| formula | space group | theory | remark | LaAg₂Zn₂–LaAg₂In₂ mixing energy (I4/mmm endmembers as reference) [meV per atom] |
|---|---|---|---|---|
| LaAg₂ZnIn | Cmcm | HSE | doubtful: the cell and its end members may not have kept one structure | -5.764 |